{"formula": "CrTiCN", "sg": "P4/mmm", "case": "-3% strain along the [100] axis, no transverse cell relaxation", "xc": "r²SCAN", "remark": "not the ground state", "average DOS within approximately ±0.2 eV of the Fermi level [states/eV per atom]": 0.243, "mean carrier speed at the Fermi energy [10⁵ m/s]": 3.699, "spin polarisation in the vicinity of the Fermi level [%]": 52.17, "maximum site-projected spin moment [μ_B]": 2.240}
{"formula": "InBN2", "sg": "P3m1", "xc": "GGA-PBEsol", "remark": "doubtful", "ε(0)": 24.5}
{"formula": "barium iron niobium oxide Ba2FeNbO6", "sg": "I4/mmm", "xc": "WC", "average volume per atom [Å3/atom]": 13.2}
{"formula": "CdZnSeTe", "sg": "P3m1", "xc": "PET-OMat-S (machine-learned potential)", "average volume per atom [Å3/atom]": 29.8}